Calculated properties

Q: What does WC give for rhombohedral C1 Cs4 Pb1 Te1 (space group R3m)?
A: The formation energy from the elements is -0.07 eV atom⁻¹.

Task: estimate the DFT-PBEsol result for hexagonal Hf-Cu-Sn compound Hf5CuSn3 (space group P63/mcm) (pressure: 2 GPa).
Answer: volumetric strain -1.494 %

Q: What does DFT-r2SCAN give for diamond-cubic Ge (space group Fd-3m)?
A: The calculated energy band gap is 0.31 eV.

Task: estimate the AM05 result for GaAlAsSb (space group P3m1).
Answer: elastic constant C33 127.2 GPa and elastic constant C44 28.45 GPa

Task: estimate the DFT-PBE result for trigonal Rb2PtF6 (rubidium platinum fluoride) (space group P-3m1) (shear strain of +2.25% between the [11-20] and [1-100] directions).
Answer: strain-induced change in total energy 0.345 meV atom⁻¹ and stress in shear 0.286 GPa

Q: What does DFT-PBEsol give for cubic C3 N1 Zr4 (space group Pm-3m)?
A: The density of states within about 0.2 eV of the Fermi energy is 0.200 states/eV per atom.

Task: estimate the DFT (LDA) result for orthorhombic Al4 As1 P3 (space group Amm2) ((001) plane strained biaxially by -1.2%).
Answer: distance from arsenic to the furthest atom in its first coordination sphere 2.411 Å and strain perpendicular to the (001) plane 1.226 %

Task: estimate the PBE+U result for orthorhombic BaCa2Mn2O7 (barium calcium manganese oxide) (space group Cmcm).
Answer: unit cell dimension a 19.70 Å, length of lattice vector b 5.465 Å and lattice parameter c 5.440 Å

Task: estimate the DFT-PBEsol result for NbWAlC (space group P-6m2) (at 8 GPa).
Answer: unit cell dimension a 3.003 Å, lattice parameter c 13.50 Å, ρ 9.943 g/cm³, average nearest-neighbour interatomic distance 2.277 Å and avg. NN distance at the Nb site (3 neighbors) 2.148 Å

Task: estimate the SevenNet-0 (machine-learned potential) result for zinc-blende CdSe (space group F-43m).
Answer: polycrystalline longitudinal elastic wave velocity vl 3.424 km s⁻¹, speed of sound (shear waves, polycrystal) 1.559 km s⁻¹ and θD from elastic constants 168.4 K
Measurements on CdSe (P63mc) find a longitudinal speed of sound of 3.86 km/s (single crystal, 300 K, piezoelectrically active mode) and a Debye temperature of 181 K. Measurements on CdSe (hexagonal, class 6mm, P63mc) find a transverse speed of sound of 1540 m/s, or 1.54 km/s (piezoelectrically stiffened shear mode v4D).

Q: What does DFT-r2SCAN give for orthorhombic AgNiP (silver nickel phosphide) (space group Pnma)?
A: The calculated energy band gap is 0.00 eV.

Q: What does r²SCAN+rVV10 give for monoclinic VTaNbC3 (vanadium tantalum niobium carbide) (space group Cm) (remark: doubtful: it includes the strain energy of another functional's geometry)?
A: The E − E(C2/m order, 67% unlike pairs) is 0.264 meV atom⁻¹.

Task: estimate the GW (G0W0@LDA) result for zinc-blende GaN (space group F-43m).
Answer: calculated Eg^dir 3.048 eV
In the lab, it shows a band gap of 3.3 eV (zincblende, 0 K, direct).

Q: What does DFT-PBEsol give for Zr2Ag (space group I4/mmm)?
A: The formation energy from the elements is -0.12 eV atom⁻¹.

Task: estimate the DFT-r2SCAN result for CsCuCl3 (space group P63/mmc) (remark: doubtful: it includes the strain energy of another functional's geometry).
Answer: formation energy from the elements -1.36 eV atom⁻¹

Task: estimate the PW91 result for cubic WP (tungsten phosphide) (space group Fm-3m).
Answer: calculated energy band gap 0.00 eV
In experiments on WP (B31, Pnma), the band gap is 0 eV (a metal, no gap).

Task: estimate the DFT-r2SCAN result for Pb4SSe3 (space group P4/mmm) (-3% uniaxial strain along [001]).
Answer: minimum optical phonon frequency ω_min at the Γ point (imaginary modes negative) -42.00 cm⁻¹

Q: What does DFT-PBEsol give for rhombohedral Ag4 As1 F1 (space group R-3m)?
A: The atomic volume is 16.6 A^3/atom.

Q: What does rev-vdW-DF2 give for monoclinic Ge1 Sb2 Se1 Te3 (space group Cm) ((010)-plane biaxial strain: -3%, cell clamped out of plane)?
A: The calculated energy band gap is 0.00 eV.

Q: What does PET-MAD-S 1.6 (machine-learned potential) give for hcp Ti?
A: The elastic constant C44 is 23.89 GPa, the isotropic Poisson ratio (VRH) is 0.366, the polycrystalline longitudinal elastic wave velocity vl is 5.462 km s⁻¹, the speed of sound (shear waves, polycrystal) is 2.507 km s⁻¹ and the θD from elastic constants is 324.3 K.
In experiments on it, the C44 is 46.5 GPa (single crystal), the Poisson's ratio is 0.321 (isotropic), the longitudinal speed of sound is 6100 m/s (298 K), the transverse speed of sound is 3125 m/s (298 K) and the Debye temperature is 420 K (low-temperature value).

Q: What does r²SCAN+D3(BJ) give for hexagonal B2 N1 P1 (space group P-6m2) (pressure: 4 GPa)?
A: The CBM effective mass is 0.11 m₀.

Q: What does DFT-PBE give for 1T-NiTe2 (space group P-3m1) (remark: doubtful: it includes the strain energy of another functional's geometry)?
A: The formation energy from the elements is -0.22 eV atom⁻¹.
In experiments on it, the formation enthalpy is -21 kcal/mol, or -0.304 eV/atom (298 K).

Q: What does DFT-PBE give for rhombohedral Al2 P1 Sb1 (space group R3m) (pressure: 0.5 GPa) (remark: without LO-TO splitting)?
A: The top zone-centre optical mode is 409 cm⁻¹.

Q: What does DFT-PBE give for a two-dimensional (2D) nanosheet of CdI2 (cadmium iodide)?
A: The electron affinity is 3.94 eV.